Simulation summary

Crystal; System; Method; Remark; Mean length of the bonds involved in the stretch [angstrom]; Cartesian harmonic force constant k coupling the two atoms along their bond [eV/Å²]; Share of the assigned vibration in the band [%]
α-cristobalite SiO2(101) slab bearing 4.9 single silanols (≡Si-OH) per square nanometer of surface; "band of the Si-O stretch of O bonded to Mo and Si (mixed with the Mo-O stretch of O bonded to Mo and Si; one mode per cell) at the reacting site after the step O-MoCl4* + BEt3 → O-MoEtCl3* + BEt2Cl (earlier: MoCl5 binds at O-H and loses Cl as HCl), 1.6 nm² surface cell"; r2SCAN+rVV10; the product may have lower forms; 1.653; 16.7; 46